First-principles data

the gas-phase ligand exchange WOCl4 + Al(C2H5)3 → WO(C2H5)Cl3 + Al(C2H5)2Cl | ωB97M-V//ωB97X-D3(BJ) | Eckart tunneling factor at the highest transition state (100 °C): 1 | Eckart tunneling factor at the highest transition state (200 °C): 1 | Eckart tunneling factor at the highest transition state (300 °C): 1 | Eckart tunneling factor at the highest transition state (400 °C): 1
clean InP(110) surface, reaction Zn(CH3)2(g) → ZnCH3* + CH3* (dissociative adsorption; ZnCH3 goes to the P atom and CH3 to the In atom) at two bonded surface atoms (bare In and bare P), 1.47 nm² supercell | transition-state theory on r2SCAN+rVV10 (remark: this method missed its lab check on barriers) | log10 of the rate of crossing the barrier in s⁻¹ (from the gas at 1 Torr, per free site, 700 °C): 4.4 | log10 of the rate constant of crossing the barrier in s⁻¹ (from the adsorbed state, 400 °C): 9.6 | log10 of the rate constant of crossing the barrier in s⁻¹ (from the adsorbed state, 550 °C): 10.2 | log10 of the rate constant of crossing the barrier in s⁻¹ (from the adsorbed state, 700 °C): 10.6
non-crystalline InGaZnO<sub>4</sub>, Ga atom (bonded to 4 O; 2.79 Å from the defect) at interstitial H (charge -1; as a hydroxyl; nearest metals Zn at 2.4 Å, Zn at 2.5 Å, Zn at 2.6 Å, In at 2.6 Å and Ga at 2.8 Å) | HSE06 on r2SCAN geometries (remark: such values missed their lab check; a learned potential made the glass; it may ionize in a larger cell; metals trap two of the electrons, and in HSE06 such forms are almost never as stable as charge +1) | quadrupole coupling C_Q of ⁷¹Ga: 14.7 MHz
Si(100)-(2×1) with the dangling bond of every dimer atom saturated by one Cl, C atom (in C3H6O2; bonded to 2 H and 2 C) of reacted EtCOOH (inserted into a surface Si-Si bond), at a coverage of 0.85/nm² | r2SCAN on r2SCAN+rVV10 geometries (remark: other products may be lower) | Bader charge of C (ground state): 0.06 e | Bader charge of C (with the core hole, counting its charge): -1.11 e | adsorbate's gain of Bader electrons with the core hole (which overstates the charge transfer): 0.22